DFT results

compound  symmetry  method  remark  energy of mixing from LaPdGe2 and LaPdSi2 in the Cmcm structure [meV/atom]
PdLaSiGe  Amm2  SCAN+rVV10  doubtful: it includes the strain energy of another functional's geometry  13.45